First-principles data

AgCuCo2O4 in P-6m2; r2SCAN meta-GGA; electron effective mass: 0.71 m_e